DFT (r2SCAN) run on IrCu3Al8 [C222], +3% biaxial strain in the (001) plane (remark: doubtful) finished: energy relative to the unstrained cell = 15.57 meV/atom
PET-OMat-S (machine-learned potential) run on ordered ZrGe0.75Sn0.25 [P3m1, #156], (0001) in-plane biaxial strain of -1.2% finished: energy relative to the unstrained cell = 2.005 meV/atom, mean in-plane stress, positive in tension = -1.170 GPa
DFT (r2SCAN) run on TaWMoP3 [P3m1] finished: volume = 14.9 Å³/atom
DFT (PBEsol) run on Pb2SnTiO6 [P4mm, #99], pressure: 3 GPa finished: volume = 12.8 Å³/atom
SevenNet-l3i5 (machine-learned potential) run on ordered Sc0.75Al0.25N [Pm, #6], (010) in-plane biaxial strain of -1% finished: volume = 12.7 Å³/atom
DFT (PBEsol) run on gallium mononitride, under uniaxial strain of +2.4% in the [1-100] direction finished: mean transverse strain = -0.560 %
PET-OMAD-S (machine-learned potential) run on SiSeH2 [P4/mmm] finished: volume = 13.5 Å³/atom
revPBE run on NbHfSi2 [Pmmn, #59] (remark: doubtful: it includes the strain energy of another functional's geometry) finished: energy of formation = -0.40 eV/atom